DFT results

Crystal; Space group; Case; Theory; Remark; Result
TaNi₄CuZn₄; R3̄m, rhombohedral; -; r²SCAN; -; ΔE_f -0.21 eV/atom
TiSn₃Sb₅; C2/m, monoclinic; -; r2SCAN+rVV10; -; ΔE_f -0.10 eV/atom
Pb₄OS₃; Pm3̄m, cubic; -; r2SCAN+rVV10; -; atomic volume 24.4 Å³/atom
Pb₃Se₂Cl₂; C2/m, monoclinic; -; r2SCAN+rVV10; -; ΔE_f -0.94 eV/atom
NaCaHf2Ta4O12; Pmmm; -; r2SCANh; -; atomic volume 12.2 Å³/atom
NaMg₃Fe₂H₁₂; Pn3̄m, cubic; -; r²SCAN; -; "ρ_calc 2.67 g cm⁻³; formation energy ΔE_cp relative to the most competing phases 62 meV atom⁻¹; cohesive energy E_c 2.64 eV/atom"
Ag4Fe2InAlO8; C2/m; -; r²SCAN; -; atomic volume 12.6 Å³/atom
BiGa₂O₅; P2₁/c, monoclinic; -; r2SCAN+rVV10; -; atomic volume 11.2 Å³/atom
In₂W₃N₆; P6₃/mcm, hexagonal; -; r²SCAN; -; "ρ_calc 11.41 g cm⁻³; cohesive energy E_c 5.56 eV/atom; DOS at the Fermi level 0.056 per eV per atom"
Ti₃W₆Co; P4/mmm, tetragonal; double counting: fixed, bands: pbesol, kelvin: 600; PBEsol+DMFT at 600 K with a fixed double counting; -; proportion of states on the magnetic ions at the poorer edge of the DMFT band gap, defined as 0 if the gap is absent or set by a broad band 0.00 %
Mg₄Te₃S; Pmm2, orthorhombic; -; r2SCAN+rVV10; -; atomic volume 30.3 Å³/atom
ZnPdScF7; P-1; -; r²SCAN; -; "ρ_calc 4.80 g cm⁻³; formation energy ΔE_cp relative to the most competing phases 58 meV atom⁻¹; cohesive energy E_c 4.42 eV/atom"
K₂BaGd₂O₅; R3m, rhombohedral; -; r²SCAN; with a gain too small to trust; "magnitude of the spin-spiral wave vector q 336 ° per nm; spin-spiral period length 2π/q 11 Å; spin-spiral turn angle between the closest neighbors that turn, measured from collinear alignment 60 degrees"
KCuWS₄ (100) surface; I4̄, tetragonal; -; r²SCAN; -; surface formation energy 0.10 J/m^2
zinc orthotellurate; R3, rhombohedral; -; r2SCANh; -; ΔE_f -1.46 eV/atom
Rb₆Co₂O₇; P2₁/c, monoclinic; -; r²SCAN; -; "largest local moment 2.85 μ_B; spontaneous magnetization 0.00 T; lowest energy among non-FM spin configurations, referenced to FM -180 meV per magnetic atom"
MoNi4P; P4/nmm; -; r²SCAN; -; calculated band gap E_g 0.00 eV
Fe7Al8; P4/mmm; -; r²SCAN; -; atomic volume 13.1 Å³/atom
Ga₆AlAs₇; R3, rhombohedral; light: sun, lifetime: 1, gap: HSE06, bands: semilocal; HSE06, with r2SCAN's spin-orbit correction; -; calculated absorber band gap in the cell 1.47 eV
VNi3P3; Pmn21; -; r2SCAN+rVV10; -; ΔE_f -0.57 eV/atom
BaZn₃O₄; Pnma, orthorhombic; -; r²SCAN; -; "ρ_calc 5.86 g cm⁻³; cohesive energy E_c 4.11 eV/atom"
Sr₂AlAsO₆; Fm3̄m, cubic; -; a learned potential, on a structure that the potential relaxed and DFT didn't; -; "V_MLIP (MLIP-relaxed geometry, not DFT-relaxed) 10.53 Å³/atom; energy of formation ΔE_f from a machine-learned interatomic potential at the geometry optimized with that potential rather than DFT -2.835 eV/atom; energy relative to competing phases from a machine-learning potential, on a geometry optimized with the potential but not with DFT 112 meV atom⁻¹"
Ti2PN; P4/nmm; -; r2SCAN+rVV10; -; "ρ_calc 4.38 g cm⁻³; formation energy ΔE_cp relative to the most competing phases 333 meV atom⁻¹; cohesive energy E_c 5.89 eV/atom; DOS at the Fermi level 0.43 per eV per atom"
GeWTe₃; P1̄, triclinic; -; r2SCAN+rVV10; -; "ρ_calc 7.57 g cm⁻³; formation energy ΔE_cp relative to the most competing phases 15 meV atom⁻¹; cohesive energy E_c 4.08 eV/atom; DOS at the Fermi level 0.09 per eV per atom"
Nb₅Co₃; Im3̄m, cubic; -; GGA-PBEsol; -; "largest local moment 1.20 μ_B; spontaneous magnetization 0.38 T; absolute spin polarisation at the Fermi level 31 %; lowest energy among non-FM spin configurations, referenced to FM 15 meV per magnetic atom"
V₈WGe; I4₁/a, tetragonal; -; r²SCAN; -; magnetization M 0.00 Bohr magnetons per atom
ScRuSn2; Pnma; -; r²SCAN; -; ΔE_f -0.46 eV/atom
Mg₃NbO₅; P1, triclinic; -; r²SCAN; -; ΔE_f -2.90 eV/atom
TiIn₂Sn; Pmma, orthorhombic; -; r²SCAN; -; atomic volume 22.8 Å³/atom
Nd2Zr3N3; P4/n; -; r²SCAN; 4f moments left out; magnetization M 0.00 Bohr magnetons per atom
yttrium borate (010) surface; Pnma, orthorhombic; -; r²SCAN; -; ionisation energy 8.41 eV
CeThO₄; R3̄m, rhombohedral; -; AFQMC on the volume (with the RPA's size correction); -; "bulk modulus K calculated with AFQMC 201 GPa; equilibrium volume V_0 from auxiliary-field QMC 13.94 Å³/atom; ΔV/V (AFQMC − DFT) -0.7 %"